First-principles data

crystal, system, functional, remark, nuclear quadrupole coupling constant C_Q of ¹⁷O [MHz]
non-crystalline InGaZnO4, "O atom (bonded to 1 In and 3 Zn; 3.08 Å from the defect) at interstitial H (charge +1; as a hydroxyl; nearest metals Ga at 2.5 Å, In at 2.6 Å, In at 2.7 Å, In at 2.9 Å and Ga at 2.9 Å)", HSE06 on r2SCAN geometries, such values missed their lab check; a learned potential made the glass; includes a lasting rearrangement of the glass, -1.15
non-crystalline In–Ga–Zn oxide with [In]:[Ga]:[Zn] = 1:3:2, "O atom (bonded to 2 Ga and 1 Zn; 3.64 Å from the defect) at interstitial H (charge +1; as a hydroxyl; nearest metals Ga at 2.4 Å, Zn at 2.5 Å, Zn at 2.8 Å, Zn at 2.9 Å and Zn at 2.9 Å)", LAK on r2SCAN geometries, such values missed their lab check; a learned potential made the glass, 4.62